First-principles data

Q: What does DFT (r2SCAN) give for the (010) orthorhombic AuCuSn$_{2}$ surface [#44] (5.2 Å film)?
A: The work function is 4.49 eV.